Task: estimate the HSE06-D3(BJ)//r²SCAN+rVV10 result for the reaction O-H* + Ge(OMe)4 → O-Ge(OMe)3* + MeOH (first ligand exchange) on hydroxylated α-cristobalite SiO2(101) (single silanols, 4.9 OH/nm²) (in-plane supercell area of 1.63 nm²).
Answer: E_LUMO − E_vac of the slab after reaction, with any gaseous byproduct removed -0.94 eV

Q: What does RPBE give for B interstitial diffusion within the plane of the Σ5 (210)[001] symmetric tilt GB in CsCl-type NiAl (remark: not checked against measurements)?
A: The energy of the defect at the boundary minus that of the same defect in bulk NiAl is -2.82 eV.

Task: estimate the PBEsol on HSE06 geometries result for interstitial Zn in zinc-blende SiGe (F-43m) (an ordered alloy, charge +1, spin 1/2, about Td symmetry, nucleus: Si with 4 Ge at 2.40 Å, 4.63 Å from the atom with the most spin, mean of 12 alike) (remark: another electronic state than HSE06's; not a gapped ground state in this method).
Answer: N↑ − N↓ in the atom's Voronoi cell 0.004 electrons

Q: What does rev-vdW-DF2 give for N in-diffusion at Si-terminated C54 TiSi2(111) (axes a < b < c, the most weakly bound atom of an adsorbed layer of 4.4 N atoms/nm² (3 per cell), with the others left on the surface, from its most stable site up to 2.15 Å deep to that 2.15 to 4.3 Å deep) (remark: not checked against measurements; the clean surface is partly reconstructed; a lower route may have been missed; not the effective barrier, as the route passes a lower minimum that would trap the atom)?
A: The saddle-point energy relative to the initial site, ZPE not included is 1.33 eV.

Task: estimate the DFT (r2SCAN) result for the V_Hf–F_O center in hafnium silicate (HfSiO4) (I41/amd, #141) (in the q = -1 charge state) (remark: such values missed their lab check).
Answer: ΔEB(Si 2p) w.r.t. perfect bulk (initial-state approx., 1 atom, 2.9 Å from defect center) -0.89 eV, ΔEB(O 1s) w.r.t. perfect bulk (initial-state approx., 1 atom, 3.1 Å from defect center) 2.27 eV, ΔEB(O 1s) w.r.t. perfect bulk (initial-state approx., 1 atom, 3.2 Å from defect center) -1.56 eV, O 1s core-electron binding energy shift ΔCEBE referenced to defect-free bulk (initial-state model, mean of 2 atoms at a distance of 3.3 Å from the defect centre) -0.18 eV, initial-state O 1s core-level binding energy shift relative to the pristine crystal, averaged over 2 atoms at 3.5 Å from the defect center (lower value of 2 inequivalent site types at that distance) -0.03 eV and initial-state chemical shift of the oxygen 1s binding energy, referenced to the perfect lattice, for the atom with the higher value of 2 distinct kinds lying 3.5 Å from the centre of the defect 0.02 eV

Task: estimate the transition-state theory on RPBE with PBEsol's prefactor result for one adsorbed tantalum atom at a step with a triangular microfacet (B type) on the (111) surface of platinum (remark: the same calculation in r2SCAN+rVV10 missed its lab check on barriers; the adatom is metastable, as it's lower once it enters or rearranges the surface; only a scale, as the barrier is under 3 kT).
Answer: terrace diffusion hop rate per path at 400 °C 1.6e+11 s⁻¹

Task: estimate the RPBE//r²SCAN+rVV10 result for the reaction Mg(NH2)2* → Mg vacancy + Mg(NH2)2(g) at a top Mg atom (originally bonded to 5 F) on MgF2(110) (1.58 nm² cell) (remark: not checked against measurements; a state may be metastable).
Answer: desorption energy of the volatile etch product 3.13 eV

Task: estimate the rev-vdW-DF2 result for Si3H8(ads) → SiH3SiHSiH3(ads) + H(ads) on MoSi2(112) (tetragonal, Si termination, Br precoverage 6.5 nm⁻²) (in-plane cell area 1.24 nm²) (remark: this method missed its lab check on clean surfaces' barriers; the layer has a lower arrangement that the search missed; the surface itself rearranges; the layer rearranges into a higher form than its reference, and a lower one may exist).
Answer: apparent activation energy relative to the gas-phase reactant 0.81 eV and transition-state energy relative to that on the clean surface, both referenced to the gas phase 0.98 eV

Q: What does r²SCAN+rVV10 give for the reaction P-O + HCl → P-Cl + H-O of one molecule with one P-O bond in B/P co-doped amorphous silica (3 B and 2 P per 14 Si, Si28B6P4O75 supercell) (at one 1.58 Å bond picked for a low product, with the attacked P bonded to 4 O, and the leaving O to 1 P and 1 Si at an angle of 122° to the bond, in the product) (remark: the glass is a bond-switching model; other bonds change too; the molecule splits at another bond first)?
A: The Bader charge on the attacked P atom is 3.62 e, the q_Bader(leaving O) is -1.45 e, the QTAIM charge of the molecule's Cl atom is -0.59 e and the Bader charge of the transferred hydrogen is 0.64 e.

Task: estimate the DFT (r2SCAN) result for the N_O–Al_Hf center in hafnium oxide (HfO2) (Pca21, #29) (charge +1, at a 3-fold site of O, C1 symmetry, atom: the defect's Al, with 4 O and 1 N as neighbours).
Answer: on-site force constant along the stiffest axis (all other atoms fixed) 28.2 eV/Å², on-site force constant along the intermediate principal axis (all other atoms fixed) 17.4 eV/Å² and smallest eigenvalue of the on-site force-constant matrix with all other atoms held fixed 9.10 eV/Å²

Q: What does rev-vdW-DF2 on r²SCAN+rVV10 geometries give for the reaction Si-H + CH3OH → Si-OCH3 + H2 of one molecule with one Si-H bond in a-Si:H (10% H, H12Si108 cell) (for a typical Si–H bond of 1.5 Å, d(Si–H) = 1.50 Å and d(Si–Si) = 2.33, 2.35, 2.48 Å at the attacked Si, departing H coordinated to 1 Si) (remark: barely checked against measurements; a learned potential made the glass; other bonds change too; some cells of the glass have a lower form; probably about 0.2 eV too low, to judge by coupled cluster on molecules; the highest of 2 saddles)?
A: The E(TS) − E(free molecule) − E(empty glass) is 2.05 eV.

Q: What does r²SCAN ΔSCF on r²SCAN+rVV10 geometries give for a C atom (bonded to N and 2 C; C-N 1.35 Å, C-C 1.40 to 1.41 Å) of intact adsorbed benzotriazole on surface-hydroxylated m-ZrO2(-111) (4.5 OH_br/nm²) (adsorbed at a surface density of 0.75 × 10¹⁴ per cm²) (remark: its lab check passed, but had no case like this; at best metastable, as a reacted form is lower; a bond of the surface opens)?
A: The C 1s BE (vs. E_vac of the adsorbate-free surface, one-point calibration to experiment) is 290.93 eV.

Q: What does harmonic transition-state theory on r²SCAN+rVV10//rev-vdW-DF2 give for SiHOC(CH3)(CHC(CH3)(O))* → acac* + SiH* on Ru(10-11) (acac: acetylacetonate) (remark: the same calculation in rev-vdW-DF2 missed its lab check on barriers)?
A: The decadic logarithm of the forward rate coefficient in s⁻¹ at 200 °C is 7.3, the decadic logarithm of the forward rate coefficient in s⁻¹ at 300 °C is 8.2 and the decadic logarithm of the forward rate coefficient in s⁻¹ at 400 °C is 8.8.

Task: estimate the optB88-vdW on rev-vdW-DF2 geometries result for an ordered monolayer of the alkene C20H40 (Ge-H* + R-CH=CH2 → Ge-CH2CH2R*, R = octadecyl) on Ge(111), with one H on each top Ge atom (3.61 molecules per nm², 1 per cell) (remark: this kind of calculation missed its lab check; such changes were mostly too negative).
Answer: work function shift relative to the uncoated surface, from the vacuum potential step in the absence of band bending -0.71 eV

Task: estimate the r²SCAN+rVV10 result for Hf0.25Zr0.75O2 in the tetragonal P42/nmc structure with Gd replacing 6.25% of the cations, charge-balanced by vacancies on 1.56% of the O sites (σ = 0, single SQS configuration, Zr23Hf7Gd2O63) (remark: not checked against measurements).
Answer: one third of the trace of the optical dielectric tensor 4.96

Q: What does ωB97M-V/SMD//B3LYP-D4 give for the first transition state in the aqueous oxidation of the Si-Ge bond of SiH2-Ge on an edge of a ten-atom cage cut from silicon and capped with H, as on a (100) face, with Si elsewhere (a cluster model of SiGe) by H2O2 (3 further explicit waters, etchant at 1 mol/L, multistep oxidation; at this point: Si-O forms and 2 H transfers)?
A: The Wiberg bond index of the Si–Ge bond to the leaving group is 0.73, the IAO charge on the central Si atom is 0.53 e, the charge of the departing Ge atom in the intrinsic atomic orbital basis is -0.23 e and the Si-O Wiberg bond order (forming bond) is 0.34.

Q: What does rev-vdW-DF2 give for a 1T-PtSe2-monolayer-supported Mg5 cluster (lowest-energy structure found, unreacted with the surface) (remark: the same calculation in r2SCAN+rVV10 missed its lab check; rests on an intact structure that is metastable against reacting with the surface; a cluster fell apart in this method; the flat form isn't level)?
A: The average adatom–adatom binding energy per atom of the cluster, isolated-adatom reference (positive = attractive) is 0.11 eV, the energy cost of splitting off one atom as an isolated adatom is 0.17 eV, the energy per metal atom referenced to the bulk phase of the metal is 0.45 eV, the cohesive energy per atom of the adsorbed cluster, including its bonding to the surface, vs. free atoms (positive = bound) is 0.92 eV and the fragmentation energy into adsorbed clusters of 3 and 2 atoms is 0.46 eV.

Q: What does hybrid DFT (HSE06) give for a vacant O site with NH introduced, near the interface of amorphous Al2O3 on amorphous SiO2 (distance from interface 1 into the amorphous Al2O3: 0.6 Å) (remark: one site in one model; this method missed its lab check)?
A: The (+1/0) charge transition level above the VBM of amorphous Al2O3 is 1.21 eV.

Task: estimate the HISS result for a P vacancy near the interface of HfO2 on In-terminated InP(001) (4.9 Å into the InP from interface 2, the lower cation-terminated (001) face of InP against HfO2, at a site bonded to 4 In) (remark: one site in one model; one charge is only metastable; the same calculation in HSE06 missed its lab check).
Answer: -1/-2 trap level above the InP valence band edge 1.97 eV

Task: estimate the collision-limit rate theory on ωB97M-V//ωB97X-D3(BJ) result for the gas-phase ligand exchange Zn(C2H5)2 + Al(N(CH3)2)3 → Zn(N(CH3)2)(C2H5) + Al(N(CH3)2)2(C2H5) (remark: not checked against measurements; no saddle was found, and the real rate may be far lower; the pair may be trapped as a complex).
Answer: log10 k∞ at 100 °C (upper limit, k∞ in cm³ molecule⁻¹ s⁻¹) -15.2, log10 k∞ at 200 °C (upper limit, k∞ in cm³ molecule⁻¹ s⁻¹) -13.7, log10 k∞ at 300 °C (upper limit, k∞ in cm³ molecule⁻¹ s⁻¹) -12.7 and log10 k∞ at 400 °C (upper limit, k∞ in cm³ molecule⁻¹ s⁻¹) -12.0

Task: estimate the DFT (r2SCAN) result for a germanium vacancy close to the interface between SiO2 and Si0.5Ge0.5(001) strained to the Si lattice constant (4.9 Å into Si0.5Ge0.5 from interface 1, 2 Ge/2 Si-bonded site, EF at VBM(Si0.5Ge0.5), Ge reservoir) (remark: one site in one model; the defect moves or rebonds away from this site; its rebonding leaves an atom further out short of a bond; not converged with the cell's size; not checked against measurements).
Answer: formation energy, charge state -2 3.27 eV

Task: estimate the DD-r²SCAN result for the Pt_Si defect in 3C-silicon carbide (F-43m, #216) (net spin moment: 2 μB for charge 0, 3 μB for charge -1) (remark: the spin is unsure; such values missed their lab check).
Answer: full width at half maximum of the emission band at 0 K for electron capture at charge 0 0.36 eV

Task: estimate the PBE0-D3(BJ)//ωB97X-D3(BJ) result for the reactant complex of the gas-phase abstraction Rh(MeCp)(chd) + Br → Rh(cyclo[CH2CHCHCHCHCH])(MeCp) + HBr (doublet; chd: 1,3-cyclohexadiene) (remark: not checked against measurements).
Answer: H(298 K) − ΣH(free reactants, 298 K) -135.4 kJ/mol

Q: What does r²SCAN+rVV10 give for the etch step (*C)3CH + HCl(g) → (*C)3CCl + H2(g) (HCl replacing H) on diamond(111):H at one monolayer, one H bonded to each outermost C atom (simulation cell of 0.88 nm²)?
A: The ZPE(adsorbed reactant state) − ZPE(separated reactants) is 0 eV and the ZPE(separated products) − ZPE(separated reactants) is -0.21 eV.